First-principles data

r2SCAN+rVV10//rev-vdW-DF2 gives CH3OH* → CH3O* + H* on Ru(10-15) precovered with 1.2 dmpd nm⁻² (1.69 nm² cell, dmpd: 2,4-dimethylpentadienyl) (remark: the same calculation in rev-vdW-DF2 missed its lab check on clean surfaces' barriers; any barrier to entering the layer is left out) an apparent activation energy relative to the gas-phase reactant of -0.64 eV.